Simulation summary

r2SCAN predicts that Co solute at the (11-24)[1-100] symmetrical tilt grain boundary in hcp Ru (solute coverage of one atom per 0.65 nm²) (remark: not checked against measurements; the host has moments that may be an artifact) has a free-surface segregation energy from a substitutional site in bulk Ru (negative if bound) (solute at its most stable site on either fracture surface) of -0.98 eV.